Computed values

| Compound | Space group | System | Theory | Remark | Result |
|---|---|---|---|---|---|
| reaction Ti(N(CH3)2)3(Cp)* → Ti(N(CH3)2)2(Cp)* + N(CH3)2* on Si-terminated C54-TiSi2(111) precovered with 3.3 N(CH3)2 per nm² | - | 1.82 nm² of surface per periodic cell | harmonic transition-state theory on r²SCAN+rVV10//rev-vdW-DF2 | the same calculation in rev-vdW-DF2 missed its lab check on clean surfaces' barriers; may be too fast, as any rise to the separated fragments isn't counted | lg(k_fwd/s⁻¹) at 200 °C -9.1; lg(k_fwd/s⁻¹) at 300 °C -5.6; lg(k_fwd/s⁻¹) at 400 °C -3.2; log₁₀ of the reaction probability per gas-surface collision at 300 °C, without blocking by the layer -17.9 |
| monoclinic hafnium(IV) oxide | No. 14 | V_O–Y_Hf complex, at the O site with 3 Hf neighbors (average distance 2.08 Å), spin moment 0 μB in the +1 charge state and 1 μB in the 0 charge state, with the 0 charge state in a metastable structure | r²SCAN | from an extrapolated curve; such barriers missed their lab check, and real ones can be far lower | classical electron capture barrier at charge +1 from the configuration coordinate diagram 0.01 eV |